Simulation summary

cubic CsI₄Rb₃ (Pm3̄m) was studied in PBEsol0 (remark: doubtful: it includes the strain energy of another functional's geometry), where its E_mix (ref. RbI and CsI, both Fm3̄m) equals 7.606 meV atom⁻¹.